DFT results

Within r2SCAN, amorphous Si0.67P0.2Zr0.13O2.1 (remark: a learned potential made the glass) is found to have a static dielectric constant ε0 of 4.95. Within r2SCAN, amorphous BCNH (atomic ratio B:C:N:H = 10:56:8:26, ρ = 2.918 g/cm³) (remark: a learned potential made the glass) is found to have a static dielectric constant ε0 of 7.61. Within r2SCAN, amorphous silicon boron lanthanum oxynitride (Si0.58B0.27La0.15O0.858N0.621) (remark: a learned potential made the glass) is found to have a static dielectric constant ε0 of 9.09. amorphous Ge38As7Se55 was studied in r2SCAN (remark: a learned potential made the glass), where its static dielectric constant ε0 equals 14.1. Within r2SCAN, amorphous silicon barium oxynitride (Si0.65Ba0.35O0.949N0.467) (remark: a learned potential made the glass) is found to have a static dielectric constant ε0 of 10.6. amorphous silicon calcium yttrium oxynitride (Si0.5Ca0.26Y0.24O0.695N0.617) was studied in r2SCAN (remark: a learned potential made the glass), where its static dielectric constant ε0 equals 11.9. Within r2SCAN, amorphous Si0.54La0.34P0.12O1.89 (remark: a learned potential made the glass) is found to have a static dielectric constant ε0 of 9.38. Within r2SCAN, amorphous SnZrSiOx (Sn:Zr:Si = 61:24:15) (remark: a learned potential made the glass) is found to have a static dielectric constant ε0 of 14.2. Within r2SCAN, amorphous In0.44Zn0.22Mg0.19Sn0.15O1.37 (remark: a learned potential made the glass) is found to have a static dielectric constant ε0 of 14.7. amorphous Sn0.35Zr0.28Zn0.21In0.16O1.71 was studied in r2SCAN (remark: a learned potential made the glass), where its static dielectric constant ε0 equals 18.0. amorphous Sn0.56Zn0.32Si0.12O1.68 was studied in r2SCAN (remark: a learned potential made the glass), where its static dielectric constant ε0 equals 13.6. Within r2SCAN, amorphous As0.29S0.24Se0.24Ge0.23 (remark: a learned potential made the glass) is found to have a static dielectric constant ε0 of 11.0. amorphous As23Sb19Ge17Te41 was studied in r2SCAN (remark: a learned potential made the glass), where its static dielectric constant ε0 equals 32.8. Within r2SCAN, amorphous In53Ga47 oxide (remark: a learned potential made the glass) is found to have a static dielectric constant ε0 of 13.8. amorphous Ge18Sb6Se76 was studied in r2SCAN (remark: a learned potential made the glass), where its static dielectric constant ε0 equals 10.9. amorphous Al47Si35Ti11Ba7 oxide was studied in r2SCAN (remark: a learned potential made the glass), where its static dielectric constant ε0 equals 7.64. amorphous aluminum boron silicon oxynitride (Al0.45B0.39Si0.16O0.694N0.591) was studied in r2SCAN (remark: a learned potential made the glass), where its static dielectric constant ε0 equals 7.38. Within r2SCAN, amorphous In0.59Sn0.18Zn0.18Ga0.05O1.5 (remark: a learned potential made the glass) is found to have a static dielectric constant ε0 of 16.0. amorphous Se0.45As0.19Si0.18Te0.18 was studied in r2SCAN (remark: a learned potential made the glass), where its static dielectric constant ε0 equals 10.2. Within r2SCAN, amorphous Si54B46 oxynitride with 11% N (remark: a learned potential made the glass) is found to have a static dielectric constant ε0 of 3.82. Within r2SCAN, amorphous In0.82Hf0.18Ox (remark: a learned potential made the glass) is found to have a static dielectric constant ε0 of 17.0. Within r2SCAN, amorphous Si0.65B0.23Al0.12O1.82 (remark: a learned potential made the glass) is found to have a static dielectric constant ε0 of 4.07. amorphous tin zinc oxide (Zn/(Sn+Zn) = 0.33) was studied in r2SCAN (remark: a learned potential made the glass), where its static dielectric constant ε0 equals 14.2. Within r2SCAN, amorphous Si0.8Sr0.2Ox (remark: a learned potential made the glass) is found to have a static dielectric constant ε0 of 5.99. Si$_{0.68}$Ca$_{0.26}$B$_{0.06}$O$_{x}$N$_{y}$ glass (N/(N+O) = 0.45) was studied in r2SCAN (remark: a learned potential made the glass), where its static dielectric constant ε0 equals 8.28. amorphous Sb40Se54S6 was studied in r2SCAN (remark: a learned potential made the glass), where its static dielectric constant ε0 equals 26.8. amorphous aluminum strontium hafnium zirconium oxynitride (Al0.33Sr0.3Hf0.28Zr0.09O1.079N0.304) was studied in r2SCAN (remark: a learned potential made the glass), where its static dielectric constant ε0 equals 13.9. Within r2SCAN, amorphous Ge24As10Te42Se24 (remark: a learned potential made the glass) is found to have a static dielectric constant ε0 of 17.6. Within r2SCAN, amorphous Zn0.36In0.35Si0.29O1.47 (remark: a learned potential made the glass) is found to have a static dielectric constant ε0 of 11.4. Within r2SCAN, amorphous Hf0.49Zr0.31Y0.11Si0.09O1.94 (remark: a learned potential made the glass) is found to have a static dielectric constant ε0 of 18.1. Within r2SCAN, amorphous ZrTiOx (Zr:Ti = 81:19) (remark: a learned potential made the glass) is found to have a static dielectric constant ε0 of 23.7. amorphous Hf0.37Zn0.37Ta0.26O1.76 was studied in r2SCAN (remark: a learned potential made the glass), where its static dielectric constant ε0 equals 18.7.